DFT results

formula; symmetry; system; theory; net p-electron spin within the atom's projector augmented-wave sphere [electrons]
monoclinic ZrO₂; P2₁/c, No. 14; Mn(Zr), charge -2, spin 5/2, about C1 symmetry, nucleus: O with 3 Zr at 2.10 to 2.21 Å and 1 Mn at 2.33 Å, 2.33 Å from the atom with the most spin; HSE06; 0.017